DFT results

When the (0001) surface of AlGaMo (P3_212) is calculated with r²SCAN (remark: on (0001), with the saddle 0.31 eV below the gas), the barrier to splitting gaseous H2 in r2SCAN is 0 eV.
We ran r2SCAN+rVV10 on HgAu2SnTe4 (I-42m) and found that its density is 7.76 g/cm³, its energy above competing phases is 78 meV/atom, its cohesive energy is 2.81 eV/atom and its states at Fermi level is 0.09 per eV per atom.